Calculated properties

We ran GGA-PBEsol on Zr2OsPtSb2 (P-4m2) and found that its magnetic moment per atom is 0.00 Bohr magnetons per atom.

We ran GGA-PBEsol on CsCl-type PdIn and found that its magnetic moment per atom is 0.00 Bohr magnetons per atom.